Computed values

We ran PBEsol on orthorhombic Zr4NbO10 (zirconium niobium oxide) (space group Immm) and found that its formation energy is -3.2 eV/atom.

When monoclinic SnZn2SeTe2 (space group Cm) is calculated with LDA (remark: doubtful: it includes the strain energy of another functional's geometry), the formation energy is -0.3 eV/atom.

We ran PBE+U on orthorhombic Gd2Ir3Si5 (gadolinium iridium silicide) (space group Ibam) and found that its formation energy is -1.0 eV/atom.

We ran optB88-vdW on 1T-HfSe2 and found that its formation energy is -1.4 eV/atom.

We ran LDA on cubic MnS2 (manganese sulfide) (space group Pa-3) (FM spin arrangement) (remark: doubtful: it includes the strain energy of another functional's geometry) and found that its formation energy is -0.7 eV/atom. In the lab, MnS2 (hauerite, Pa-3) shows a formation enthalpy of -223.8 kJ/mol, or -0.7732 eV/atom (298 K).

When tetragonal CaTe3 (calcium telluride) (space group P4/mmm) is calculated with PBEsol, the formation energy is -0.8 eV/atom.

We ran SevenNet-l3i5 (machine-learned potential) on AgCrZrTe4 (space group P2/m) and found that its formation energy is -0.4 eV/atom.

When trigonal AuBiSe2 (gold bismuth selenide) (space group P3m1) is calculated with LDA (remark: doubtful: it includes the strain energy of another functional's geometry), the formation energy is 0.1 eV/atom.

When hexagonal Y2NF2Br (space group P-6m2) is calculated with LDA, the formation energy is -3.0 eV/atom.

When HfZr5N6 (space group C2/m) is calculated with PBEsol, the formation energy is -1.9 eV/atom.

When tetragonal Pb3SnTi2O9 (lead tin titanium oxide) (space group P4/mmm) is calculated with SevenNet-l3i5 (machine-learned potential), the formation energy is -2.0 eV/atom.

We ran PBEsol on trigonal NbMo2N3 (niobium molybdenum nitride) (space group P-3m1) and found that its formation energy is -0.8 eV/atom.

We ran r²SCAN on orthorhombic MgCuP (magnesium copper phosphide) (space group Pnma) (remark: doubtful: it includes the strain energy of another functional's geometry) and found that its formation energy is -0.5 eV/atom.

We ran MACE-MPA-0 (machine-learned potential) on In4Sb3P (space group P-43m) and found that its formation energy is -0.1 eV/atom.

We ran SevenNet-0 (machine-learned potential) on cubic Na3ScF6 (sodium scandium fluoride) (space group Fm-3m) and found that its formation energy is -3.1 eV/atom.

We ran LDA on trigonal MgGe2SnTe5 (space group P3m1) and found that its formation energy is -0.2 eV/atom.

We ran MS2 on Ni4SiGe3 (space group Pm) (remark: doubtful: it includes the strain energy of another functional's geometry) and found that its formation energy is -0.3 eV/atom.

When LaYbTi2O6 (space group P4/mmm) is calculated with PBE, the formation energy is -3.3 eV/atom.

When monoclinic GaAlO3 (gallium aluminum oxide) (space group Cc) is calculated with BLYP, the formation energy is -2.5 eV/atom.

We ran PET-OMat-S (machine-learned potential) on hexagonal NbMoS2Se2 (space group P-6m2) (remark: doubtful: it includes the strain energy of another functional's geometry) and found that its formation energy is -0.8 eV/atom.

We ran r2SCAN+SOC on cubic Cd3GaN (cadmium gallium nitride) (space group Pm-3m) and found that its formation energy is 0.5 eV/atom.

We ran r²SCAN on tetragonal CSi9 (space group I-4) and found that its formation energy is 0.1 eV/atom.

When rhombohedral Cd5S4Se (space group R3m) is calculated with r²SCAN (remark: doubtful: it includes the strain energy of another functional's geometry), the formation energy is -0.8 eV/atom.

When trigonal Mg4WSiO8 (space group P3m1) is calculated with r²SCAN, the formation energy is -2.6 eV/atom.

We ran LDA on monoclinic Bi4Sb2STe8 (space group C2/m) (remark: doubtful: it includes the strain energy of another functional's geometry) and found that its formation energy is -0.2 eV/atom.

When CdHg4S5 (space group I-4m2) is calculated with PW91 (remark: doubtful: it includes the strain energy of another functional's geometry), the formation energy is -0.2 eV/atom.

We ran PBEsol on trigonal PbAl2CGe (space group P3m1) (remark: doubtful: it includes the strain energy of another functional's geometry) and found that its formation energy is 0.2 eV/atom.

When 24R-SiC (space group R3m) is calculated with LDA, the formation energy is -0.3 eV/atom. As measured, SiC (β, cubic, F-43m) has a formation enthalpy of -65.3 kJ/mol (298 K).

When orthorhombic Ru-Fe-Pt compound RuFe5Pt2 (space group Cmmm) is calculated with LDA (remark: doubtful: it includes the strain energy of another functional's geometry), the formation energy is 0.1 eV/atom.

When trigonal Al3SbAs2 (space group P3m1) is calculated with PBE, the formation energy is -0.3 eV/atom.

When trigonal Zn4SSeTe2 (space group P3m1) is calculated with MACE-MPA-0 (machine-learned potential), the formation energy is -0.6 eV/atom.

When hexagonal NbMoN2 (niobium molybdenum nitride) (space group P-6m2) is calculated with rev-vdW-DF2 (remark: doubtful: it includes the strain energy of another functional's geometry), the formation energy is -0.8 eV/atom.